* oxygen vacancy near the interface between Al2O3 and As-terminated In0.5Ga0.5As(001), 1.8 Å deep in a-Al2O3 from interface 1 (top As-terminated (001) surface of In0.5Ga0.5As), 4-fold Al-coordinated site: DFT-HSE06 (remark: one site in one model; shallow levels aren't counted) charge state stable throughout the band gap of In0.5Ga0.5As 0.00 e